Computed values

- Cu2HfS3 (C2/m), (110) surface, 3.6 Å film: HSE06 calculated lowest direct band-gap energy E_dir 2.289 eV
- trigonal Al1 Ge1 La1 Pb1 (P3m1): PBEsol volume per atom 26 Å³ per atom
- UCuSb2 (P4/nmm), (100) surface, 6.4 Å film: PBEsol workfunction 4.0 eV
- HfVSe4 (P21/m), sheet, 1 layer: r²SCAN+D3(BJ) average nearest-neighbor distance 2.549 Å, z_max − z_min of the atomic positions 3.193 Å, cell parameter a 3.573 Å, unit-cell edge length b 12.37 Å
- cubic iron monosilicide (FeSi) (Pm-3m), nickel replacing iron, on 1 of 16 sublattice sites: PBEsol (remark: doubtful: the average over energy may be far from the value at the Fermi level itself, and can even change the other way) D(E) averaged from about 0.4 eV below to about 0.4 eV above E_F 0.463 states/eV per atom
- GeAs2Te4 (R-3m), Cl substituting for Ge, 1 in 4: rVV10 substitutional energy 0.0 eV
- trigonal F18 Li6 Si1 Sn2 (P3): PBEsol formation energy -2.9 eV/atom
- trigonal Al1 As2 In2 N1(11-20) surface (P3m1), film thickness 7.9 Å: HSE06 electron affinity χ 4.3 eV
- 2H-WS2 (P63/mmc), Sn substituting for S, 1 in 16: PBE0-1/3 (remark: doubtful) calculated largest energy gap near the Fermi level 1.317 eV; vs measured: undoped WS2 (2H, P63/mmc): band gap = 1.35 eV (bulk)
- NbZn7Se8 (P-4m2), far pair: PBEsol+U (remark: doubtful) net spin magnetisation per cell 5.905 μB, maximum site-projected spin moment 1.934 μB
- rhombohedral Ga3 In1 Se2 Te2 (R3m), neutral indium vacancy, 32 atoms per supercell: r²SCAN+D3(BJ) (remark: doubtful: the moment doesn't fit the electron count, so bands are partly filled on this k-mesh) net spin magnetisation per cell 0.677 μB, maximum site-projected spin moment 0.148 μB
- tetragonal Mg2 Sr3 (P4/mbm), potassium replacing strontium (14-fold site), on 1 of 24 sublattice sites: HSE06 substitutional energy 0.5 eV